DFT results

1. diffusion of the pair of substitutional Cl and a vacancy on N sites along the (11-21) twin boundary in WC-type TaN: r2SCAN (remark: not checked against measurements; not relaxed in its magnetic state) segregation energy referenced to the identical defect in bulk TaN (negative values favor segregation) -4.10 eV